First-principles data

- BaLa$_{2}$TiO$_{6}$ [Pc]: HSE06 theoretical smallest direct gap 4.83 eV
- CuSiPS [P3m1]: r²SCAN+rVV10 theoretical smallest direct gap 1.30 eV
- Na$_{2}$TiCl$_{6}$ [P$\bar{3}$m1]: r²SCAN+rVV10 theoretical smallest direct gap 2.40 eV
- RbSn$_{16}$Si$_{3}$Sb$_{3}$ [R3m]: HSE06 theoretical smallest direct gap 0.58 eV
- Ag$_{4}$AsSe$_{4}$I [I$\bar{4}$]: HSE06 theoretical smallest direct gap 1.23 eV, theoretical band gap in the presence of spin-orbit coupling 1.02 eV
- orthorhombic Ca$_{2}$Si [Pnma]: HSE06 theoretical smallest direct gap 0.71 eV; vs lab value: band gap = 0.9 eV (298 K, from conductivity slope or optical absorption edge, not stated which)
- AgMg$_{2}$AlTe$_{4}$ [I$\bar{4}$]: HSE06 theoretical smallest direct gap 2.47 eV, ρ 4.46 g/cm³
- Al$_{4}$Si$_{3}$O$_{12}$ [C2/m]: HSE06 theoretical smallest direct gap 6.64 eV, ρ 3.82 g/cm³, signed distance to the hull of all other phases (positive above) 126 meV/atom
- MgBeTe2 [I-42d]: HSE06 theoretical smallest direct gap 2.85 eV
- NaLiAlBTe$_{4}$ [I$\bar{4}$]: B3LYP theoretical smallest direct gap 3.47 eV, theoretical band gap in the presence of spin-orbit coupling 2.89 eV, ρ 4.09 g/cm³, signed distance to the hull of all other phases (positive above) 112 meV/atom
- Rb$_{2}$MgI$_{4}$ [Pnma], no spin: r²SCAN+rVV10 theoretical smallest direct gap 4.10 eV
- ScAl$_{3}$Se$_{6}$ [P$\bar{3}$1c]: r2SCAN theoretical smallest direct gap 2.64 eV
- PdBr2 [R-3]: HSE06 theoretical smallest direct gap 2.38 eV
- Zn2Ni3O8 [P63mc]: r²SCAN+U+rVV10 theoretical smallest direct gap 0.76 eV
- SiTe2 [I-42d]: HSE06 theoretical smallest direct gap 2.22 eV
- Mg$_{3}$TiSn$_{2}$N$_{6}$ [Pmc2$_{1}$]: HSE06 theoretical smallest direct gap 2.95 eV
- YBiAl2O6 [Pmc21]: r2SCAN theoretical smallest direct gap 4.14 eV
- KAuO2 [Pmmm]: HSE06 theoretical smallest direct gap 3.40 eV
- Rb$_{4}$ZnGa$_{12}$Sb$_{4}$P$_{6}$ [I$\bar{4}$3m]: HSE06 theoretical smallest direct gap 1.76 eV
- OF$_{2}$ [Aea2]: r²SCAN0 theoretical smallest direct gap 7.58 eV, ρ 1.89 g/cm³, signed distance to the hull of all other phases (positive above) 105 meV/atom
- Ba$_{2}$NiTiO$_{5}$ [P4/mmm]: HSE06 theoretical smallest direct gap 3.20 eV, theoretical band gap in the presence of spin-orbit coupling 3.19 eV
- Ge$_{2}$SiO$_{6}$ [P4$_{2}$/mnm]: HSE06 theoretical smallest direct gap 4.73 eV, theoretical band gap in the presence of spin-orbit coupling 4.73 eV
- Cs$_{3}$CdGaS$_{4}$ [P2$_{1}$2$_{1}$2$_{1}$]: HSE06 theoretical smallest direct gap 3.55 eV, ρ 3.73 g/cm³, signed distance to the hull of all other phases (positive above) -8 meV/atom
- K$_{4}$MgP$_{14}$ [C2/c]: HSE06 theoretical smallest direct gap 2.81 eV
- NiSiO$_{4}$ [P$\bar{3}$m1]: r²SCAN+U theoretical smallest direct gap 1.80 eV
- AlSnF$_{5}$ [P2$_{1}$]: r2SCAN theoretical smallest direct gap 5.26 eV
- RbLi₂I₂Br [Pnma, no. 62]: HSE06 theoretical smallest direct gap 4.97 eV
- Na$_{2}$FeO$_{4}$ [Cmcm]: r²SCAN+U theoretical smallest direct gap 2.06 eV
- CdBe$_{5}$Se$_{6}$ [Cm]: HSE06 theoretical smallest direct gap 3.58 eV, theoretical band gap in the presence of spin-orbit coupling 3.27 eV, ρ 4.66 g/cm³, signed distance to the hull of all other phases (positive above) 50 meV/atom
- CsDyCdSe$_{3}$ [Cmcm]: HSE06 (remark: 4f levels left out) theoretical smallest direct gap 3.11 eV, theoretical band gap in the presence of spin-orbit coupling 2.99 eV; vs lab value: band gap = 2.57 eV (single crystal, (010) face), band gap = 2.51 eV (single crystal, (001) face)
- Cs$_{2}$Cd(SeO$_{3}$)$_{2}$ [R$\bar{3}$m]: HSE06 theoretical smallest direct gap 5.41 eV, theoretical band gap in the presence of spin-orbit coupling 5.19 eV, ρ 5.00 g/cm³, signed distance to the hull of all other phases (positive above) 0 meV/atom
- CrWO$_{4}$ [C2/m]: HSE06 theoretical smallest direct gap 2.02 eV